Computed values

formula & case & functional & remark & QTAIM charge of the attacked Mg center [e] & Bader charge q(O) of the leaving atom [e] & net Bader charge on the reacting molecule's O [e] & AIM charge on the hydrogen atom being transferred [e] \\
\hline
CaMgSi2O6 glass & reaction Mg-O + H2O → Mg-OH + H-O of one molecule with one Mg-O bond, at one 1.97 Å bond picked as typical, with the attacked Mg bonded to 6 O, and the leaving O to 1 Si, 1 Mg and 1 Ca at angles of 101° and 129° to the bond, with the molecule beside it, before it reacts & r2SCAN+rVV10 & a learned potential made the glass; other bonds change too & 1.69 & -1.61 & -1.38 & 0.67 \\